Calculated properties

CaH₄ZnO₄, free-standing 2D crystal, biaxially strained in plane by +0.5% / rev-vdW-DF2 / strain energy 0.225 meV atom⁻¹ / average in-plane stress (tensile positive) 0.355 N/m
CaMoS₂Cl in I4̄m2, uniaxial strain ε = +3% along [100] / LDA (remark: doubtful) / strain energy 4.464 meV atom⁻¹